Crystal & Functional & Remark & Result \\
\hline
Cl diffusion along the Σ5 (210)[001] symmetric tilt grain boundary in fcc Cu & RPBE & the same calculation in r2SCAN missed its lab check & excess energy of Cl on a substitutional site over the most favorable Cl configuration there 0.18 eV; energy of the Cl–vacancy pair on the Cu lattice sites above the Cl ground-state configuration there 0.00 eV; energy difference between the Cl interstitial or interstitialcy and the most stable state of Cl there 0.31 eV \\
Cl diffusion along the Σ5 (210)[001] symmetric tilt grain boundary in bcc Mo & PBEsol & the same calculation in r2SCAN missed its lab check & excess energy of Cl on a substitutional site over the most favorable Cl configuration there 0.00 eV; energy difference between the Cl interstitial or interstitialcy and the most stable state of Cl there 0.68 eV \\